Calculated properties

RPBE//rev-vdW-DF2 run on reaction CoCp(CO)2* → CoCp(CO)* + CO* on Co/Si-terminated CoSi(100) precovered with 14.1 Si per nm², 1.56 nm² surface supercell (remark: the surface itself rearranges; only an estimate, as no saddle converged) finished: transition-state energy relative to the gas-phase reactant = 0.56 eV, difference in gas-referenced transition-state energy between the covered and clean surfaces (covered − clean) = 0.82 eV
RPBE//rev-vdW-DF2 run on dissociation of adsorbed Mo(N(CH3)2)4 into adsorbed Mo(N(CH3)2)3 and adsorbed N(CH3)2 on Mo(321) carrying 10.8 O atoms per nm², 1.67 nm² surface supercell (remark: the barrier may be far too high, as the path may not begin at the reactant's lowest pose; the layer rearranges into a higher form than its reference, and a lower one may exist) finished: transition-state energy relative to the gas-phase reactant = 0.84 eV